DFT results

| Crystal | Space group | System | Functional | Result |
|---|---|---|---|---|
| SrHf2N3 | P-3m1, trigonal | - | r²SCAN | lowest principal plasma energy 4.20 eV; intermediate-to-maximum principal plasma frequency ratio 1; solar absorptivity of a planar surface 48 %; daylight transmittance at a film thickness of 200 nm 20 %; plasmonic figure of merit −ε′/ε″ at 555 nm 0.00; power reflection coefficient at 555 nm 5 % |
| Fe3Co3Rh2 | P4/mmm, tetragonal | (103) slab | r²SCAN | γ_surf 2.44 J/m^2 |